Simulation summary

Task: estimate the LDA result for monoclinic (P21/c) HfO2 with uncompensated vacancies on 1.56% of the O sites (clamped to the polar phase's (001) plane at -2% biaxial strain, in its own lowest orientation, Hf32O63 cell) (remark: not checked against measurements).
Answer: mean static permittivity (at fixed strain) 16.8, static permittivity normal to the film (at fixed strain, with its long axis along the film's normal and its twofold axis in the film's plane) 14.2, mean optical permittivity 5.21, lowest principal static permittivity (at fixed strain) 13.9, middle principal static permittivity (at fixed strain) 17.6 and highest principal static permittivity (at fixed strain) 18.9

Task: estimate the r²SCAN result for the point defect Cl_O in sapphire (Al2O3) (charge state +1).
Answer: distance from Cl to Al (the 2 nearest Al) 2.12 Å, stretching force constant between Cl and Al (the 2 nearest Al) 11.1 eV/Å², distance from Cl to Al (the 3rd to 4th nearest Al) 2.25 Å and stretching force constant between Cl and Al (the 3rd to 4th nearest Al) 5.7 eV/Å²

Task: estimate the HSE06 result for an adatom of H on free-standing monolayer 1T-PtS2.
Answer: highest stable charge 1 e and lowest stable charge -1 e

Q: What does r²SCAN give for B on Mg's site in MgO in Fm-3m (in its lowest form at each charge) (remark: the supercell may bias an open shell's anisotropy; not checked against measurements)?
A: The slope of the formation energy with tensile biaxial strain in the (001) plane (charge 0) is -34 meV/%, the slope of the formation energy with tensile strain under uniaxial stress along [110] (charge 0, minimum over orientations) is -48 meV/% and the slope of the formation energy with tensile strain under uniaxial stress along [110] (charge 0, maximum over orientations) is 15 meV/%.

Task: estimate the PBEsol on r2SCAN geometries result for a single interstitial Mo atom in a-Nb2O5 (charge q = +3, E_F − E_VBM = E_g/2, mean of the per-cell minimum-energy sites) (remark: not checked against measurements; a learned potential made the glass; this method may prefer other sites).
Answer: solution energy (against bulk Mo) -2.11 eV and solution energy (against a free Mo atom) -9.23 eV

Q: What does HSE06 give for the point defect N_i in ZnInGaO4 in R3m, No. 160 (using elemental reference phases for the atomic chemical potentials) (remark: a lower state may be missing; not checked against measurements)?
A: The formation energy with Fermi level in mid gap is 3.85 eV, the most stable charge with Fermi level in mid gap is 1 e, the formation energy with Fermi level at valence band top (charge +3) is -0.20 eV, the formation energy with Fermi level at valence band top (charge +2) is 0.85 eV, the formation energy with Fermi level at valence band top (charge +1) is 2.33 eV and the formation energy with Fermi level at valence band top (charge 0) is 4.54 eV.

Task: estimate the transition-state theory on r2SCAN+rVV10 result for the reaction OH* + AcOH → OAc* + H2O (AcOH = acetic acid) on wurtzite-structure (B4) CoO(0001) with 5.7 bridging OH per nm², standing in for the native oxide of cobalt (supercell area 1.40 nm², p_gas = 10 Pa) (remark: not checked against measurements; an upper limit; with estimated vibrations).
Answer: Arrhenius activation energy of desorption of the gaseous product (250 °C) 0.33 eV, log10 of the prefactor of desorption of the gaseous product in s⁻¹ (250 °C) 15.7 and log10 of the rate constant of desorption of the gaseous product in s⁻¹ (250 °C) 12.6

Q: What does HISS give for V_O + H near the interface of a-Al2O3 on a-InGa3Zn2O8 (4.9 Å into the a-InGa3Zn2O8 from interface 1) (remark: one site in one model; the glass itself may hold the carrier; the passivant doesn't stay bonded at the defect; includes a wider rearrangement of the stack; its depth differs with its charge; the same calculation in HSE06 missed its lab check)?
A: The transition level above valence band of amorphous InGa3Zn2O8 (+3/+1) is 3.21 eV.